We ran mBEEF on CaPdGa2Sn (space group Fmm2) and found that its density of states within about 0.4 eV of the Fermi level is 0.346 states/eV per atom. We ran hybrid DFT (HSE06) on BaSrCuO2Se (space group I4/mmm) ((001) in-plane biaxial strain of +1.5%, no out-of-plane cell relaxation) and found that its density of states within about 0.4 eV of the Fermi level is 0.264 states/eV per atom, its energy relative to the unstrained cell is 5.741 meV/atom and its mean in-plane stress, positive in tension is 3.047 GPa. When HfTaO4 (space group I4_1md) (at the lattice parameters of HfVO4) is calculated with DFT (PBEsol), the density of states within about 0.4 eV of the Fermi level is 0.424 states/eV per atom. When Ni4SeO3 (space group I-42m) is calculated with r²SCAN+rVV10, the density of states within about 0.4 eV of the Fermi level is 0.442 states/eV per atom and the energy of mixing from NiO and NiSe in the P42/mmc structure is 216.6 meV/atom. We ran TM on RuRhSn4 (space group I422) (remark: doubtful) and found that its density of states within about 0.4 eV of the Fermi level is 0.457 states/eV per atom and its energy of mixing from RuSn2 and RhSn2 in the I4/mcm structure is -8.107 meV/atom. When BaAgGe3 (space group Fmm2) is calculated with DFT (PBEsol), the density of states within about 0.4 eV of the Fermi level is 0.279 states/eV per atom and the highest zone-centre vibration of the computed cell is 204.7 cm⁻¹. When BaSrLa2Au8 (space group Immm) is calculated with DFT (PBEsol), the density of states within about 0.4 eV of the Fermi level is 0.566 states/eV per atom. We ran DFT (r2SCAN) on GaInAsBi (space group P3m1) and found that its density of states within about 0.4 eV of the Fermi level is 0.080 states/eV per atom. When MnNiO2 (space group Cmmm) (at the lattice parameters of MgNiO2) is calculated with optB88-vdW, the density of states within about 0.4 eV of the Fermi level is 0.623 states/eV per atom, the spin polarisation near the Fermi level is 13.47 % and the largest spin moment on one atom is 3.899 μB. We ran BEEF-vdW on RuPdSi (space group P4/nmm) and found that its density of states within about 0.4 eV of the Fermi level is 0.937 states/eV per atom. When TaGa (space group P2_1/m) is calculated with DFT (r2SCAN), the density of states within about 0.4 eV of the Fermi level is 0.245 states/eV per atom and the highest zone-centre vibration of the computed cell is 302.2 cm⁻¹. We ran DFT (r2SCAN) on YPt2Pd (space group Cmmm) and found that its density of states within about 0.4 eV of the Fermi level is 0.634 states/eV per atom. When InGa2N2Sb (space group Cm) is calculated with AM05 (remark: doubtful), the density of states within about 0.4 eV of the Fermi level is 0.173 states/eV per atom. When Fe6AlGaSi4 (space group I4/mmm) (+3% uniaxial strain along [001]) is calculated with HSEsol, the density of states within about 0.4 eV of the Fermi level is 0.188 states/eV per atom, the energy relative to the unstrained cell is 11.62 meV/atom and the uniaxial stress, positive in tension is 11.85 GPa. We ran hybrid DFT (HSE06) on Ta3W3Li4 (space group Amm2) and found that its density of states within about 0.4 eV of the Fermi level is 0.602 states/eV per atom and its highest zone-centre vibration of the computed cell is 408.1 cm⁻¹. We ran rVV10 on SnTe (space group P3m1) and found that its density of states within about 0.4 eV of the Fermi level is 0.141 states/eV per atom and its highest zone-centre vibration of the computed cell is 137.3 cm⁻¹.